First-principles data

Q: What does a dielectric-dependent hybrid+SOC give for a strontium stannate/KTa$_{0.25}$Nb$_{0.75}$O$_{3}$ heterostructure (substrate: NdScO$_{3}$(001))?
A: The valence band lineup (SrSnO$_{3}$ measured from KTa$_{0.25}$Nb$_{0.75}$O$_{3}$) is -0.651 eV, the theoretical energy gap of SrSnO$_{3}$ is 4.411 eV and the theoretical energy gap of KTa$_{0.25}$Nb$_{0.75}$O$_{3}$ is 2.973 eV.

Task: estimate the HSE06+SOC result for a gallium arsenide/germanium heterostructure (substrate: GaAs(110)).
Answer: valence band lineup (GaAs measured from Ge) -0.583 eV, theoretical energy gap of GaAs 1.304 eV and theoretical energy gap of Ge 0.711 eV
Experimentally, the interface of Ge with GaAs has a valence band offset of 0.5 eV (in size, film, (111) face, Ga-face (2x2) GaAs substrate, 13 A epitaxial Ge, XPS).